Simulation summary

At the PBEsol (partly with r2SCAN force constants) + T-matrix and Boltzmann transport level, Sb on B's site in zinc-blende BP in F-43m (charge +2, no free-carrier scattering, 1e20 defects/cm³) (remark: the same calculation in r2SCAN missed its lab check on dopants that give free carriers; from a small supercell, whose images affect the defect strongly) shows a mean phonon-defect scattering rate from the force-constant change alone (1.5 THz) of 0.035 ns⁻¹, a mean phonon-defect scattering rate from the force-constant change alone (2 THz) of 0.12 ns⁻¹, a mean phonon-defect scattering rate from the force-constant change alone (3 THz) of 0.68 ns⁻¹, a mean phonon-defect scattering rate from the force-constant change alone (4 THz) of 2.8 ns⁻¹, a mean phonon-defect scattering rate from the force-constant change alone (6 THz) of 74 ns⁻¹ and a mean phonon-defect scattering rate from the force-constant change alone (8 THz) of 120 ns⁻¹.

At the rev-vdW-DF2 level, the reaction CH3CH(CH3)CHC(CH3)CH3* → CH3C(CH3)CHC(CH3)CH3* + H* on Ru(10-11) (remark: this method missed its lab check) shows an activation barrier from the adsorbed reactant of 0.19 eV and an energy of the transition state relative to the gas-phase reactant of -1.31 eV.